First-principles data

When the V_In-Hf_In complex in ZnGaInO4 (P2/m) (Ga and Zn ordered in rows, charge -1, spin 1/2, on the In site with 6 O at a mean 2.19 Å and the In site with 6 O at a mean 2.19 Å, about C1 symmetry, nucleus: In with 6 O at 2.14 to 2.22 Å, 5.07 Å from the atom with the most spin) is calculated with DD-PBE0 on HSE06 geometries (remark: the sign means little, as η is near 1), the quadrupolar coupling constant C_Q of ¹¹⁵In is 157 MHz. When Al_In in c-In2O3 (charge +1, spin 1/2, on the In site with 6 O at a mean 2.19 Å, about C2 symmetry, nucleus: In with 6 O at 2.17 to 2.25 Å, 4.84 Å from the atom with the most spin, mean of 2 alike) is calculated with PBEsol on HSE06 geometries, the quadrupolar coupling constant C_Q of ¹¹⁵In is 154 MHz and the local spin population from Voronoi analysis is 0.000 electrons.